Calculated properties

rev-vdW-DF2 gives O absorbed interstitially just under the Si-terminated ZrSi2(021) surface (axes c < a < b, 1.6 O atoms/nm², most stable site 2.58 to 5.16 Å deep) a signed vertical distance of O above the clean slab's top atoms of -4.06 Å, an O–Si nearest-neighbour distance of 1.65 Å, an O–Zr nearest-neighbour distance of 2.10 Å and a QTAIM charge of O of -1.51 e.

PBEsol + defect scattering theory predicts that a carbon–vacancy defect pair (C_i–V_Li) in AlLi (space group Fd-3m, no. 227) (in a hole beside the vacant site) (remark: not checked against measurements; may depend on the cell's size) has a dilute-limit defect resistivity per at.% of 113 μΩ cm per at.%.

PBEsol with a finer k-mesh on r²SCAN+rVV10 geometries predicts that a shorted capacitor of polar (Pca21) HfO2 (111) between Ru(0001) electrodes (6 cation planes thick, hcp Ru strained to fit the film, abrupt single-domain model, polarization counted from cubic fluorite, with 1/2 O removed and 1/2 F added for each outermost cation at its top interface, at the bottom electrode) (remark: the same calculation in r2SCAN+rVV10 missed its lab check; includes any change in the interface's bonding) has an electron barrier change ΔΦ_n upon polarization switching (away from the electrode minus toward it) of -0.24 eV.

DD-PBE0 on HSE06 geometries predicts that an aluminum–vacancy defect pair (Al_Zr–V_O) in monoclinic ZrO2 (space group P21/c, no. 14) (charge 0, spin 1/2, on the O site with 3 Zr at a mean 2.09 Å, about C1 symmetry, nucleus: Al with 5 O at 1.84 to 2.02 Å, part of the defect, 4.39 Å from the atom with the most spin) has a ²⁷Al nuclear quadrupole coupling constant (NQCC) of 8.92 MHz and a net spin within the atom's Voronoi cell of 0.048 electrons.